With r2SCAN+U, we obtain for hureaulite (Mn5(HPO4)2(PO4)2·4H2O) a shear modulus of 37.9 GPa, a Young's modulus of 98.5 GPa, a Poisson ratio of 0.30, a density of 3.19 g/cm³, a hydrostatic bulk modulus of 81.5 GPa and a universal anisotropy index of 0.33. Experiment gives Mn5(HPO4)2(PO4)2·4H2O (C2/c) a density of 3.15 g/cm³ (hureaulite, single crystal, natural, some Fe for Mn).